DFT results

## TiCuBi [Pmma]
r²SCAN+rVV10 results
unsigned on-site spin magnetic moment (Ti, w/ SOC): 0.53 μ_B
spin contribution to the total magnetic moment with SOC: 0.74 μB per formula unit

## cubic K4CdPu3O12 [#229]
r2SCAN results
unsigned on-site spin magnetic moment (Pu, w/ SOC): 1.81 μ_B
spin contribution to the total magnetic moment with SOC: 5.65 μB per formula unit

## monoclinic Rb3Ac2PuSe6 [#12]
r²SCAN+rVV10 results
unsigned on-site spin magnetic moment (Pu, w/ SOC): 4.67 μ_B
spin contribution to the total magnetic moment with SOC: 4.85 μB per formula unit

## rhombohedral Zn2GaCr3Te8 [#166]
r²SCAN+rVV10 results
unsigned on-site spin magnetic moment (Cr, w/ SOC): 3.12 μ_B

## cubic FeIrAl2 [#225]
r2SCAN results
unsigned on-site spin magnetic moment (Fe, w/ SOC): 1.19 μ_B

## orthorhombic TlFeO2Br2 [#25]
r²SCAN+U+rVV10 results
unsigned on-site spin magnetic moment (Fe, w/ SOC): 3.89 μ_B

## tetragonal Y5Co2Te [#140]
r2SCAN results
unsigned on-site spin magnetic moment (Co, w/ SOC): 1.27 μ_B

## monoclinic CuHg2TeO6 [#12]
r²SCAN+U results
unsigned on-site spin magnetic moment (Cu, w/ SOC): 0.70 μ_B

## monoclinic NiPt [#10]
r2SCAN results
unsigned on-site spin magnetic moment (Ni, w/ SOC): 0.94 μ_B
unsigned on-site spin magnetic moment (Pt, w/ SOC): 0.29 μ_B
spin contribution to the total magnetic moment with SOC: 1.15 μB per formula unit

## monoclinic Cs2RbUS4 [#10]
r²SCAN+rVV10 results
unsigned on-site spin magnetic moment (U, w/ SOC): 1.07 μ_B

## tetragonal FeRh15Ir4 [#123]
r2SCAN results
unsigned on-site spin magnetic moment (Fe, w/ SOC): 3.39 μ_B

## Na2TlPuBr6 [R3]
r²SCAN+rVV10 results
unsigned on-site spin magnetic moment (Pu, w/ SOC): 4.64 μ_B
spin contribution to the total magnetic moment with SOC: 4.86 μB per formula unit